Al₃Ti (space group C2/m, No. 12) by PW91 => N(E) within ~0.4 eV of EF 0.583 states/eV per atom
L12 AgAu₃ (space group Pm3̄m, No. 221) by PW91 => N(E) within ~0.4 eV of EF 0.269 states/eV per atom
MoRu (space group P6̄m2, No. 187), neutral V_{Mo} defect, +1.6% biaxial strain in the (0001) plane, 36-atom supercell by GGA-PBEsol => N(E) within ~0.4 eV of EF 1.051 states/eV per atom
GeSiW (space group I4mm, No. 107), Sb_{Ge} defect, 11.1% Sb doping by revTPSS => N(E) within ~0.4 eV of EF 0.199 states/eV per atom
AgZn2 (space group P63/mmc), Ga substituting for Zn (6-fold site), 12.5% Ga by GGA-PBEsol (remark: doubtful: the k-mesh, or the interpolation on it, may be too coarse) => N(E) within ~0.4 eV of EF 0.183 states/eV per atom
FeSb₂Sc₆ (space group P6̄2m, No. 189), Sn_{Sb} defect, sublattice concentration 1/6 by r²SCAN => N(E) within ~0.4 eV of EF 0.876 states/eV per atom
MoRu₆W (space group P6̄m2, No. 187), neutral W_{Ru} defect (site 2 of 2), 24-atom host supercell by GGA-PBE => N(E) within ~0.4 eV of EF 0.916 states/eV per atom
filled skutterudite As₁₂LaOs₄ by r²SCAN => N(E) within ~0.4 eV of EF 0.295 states/eV per atom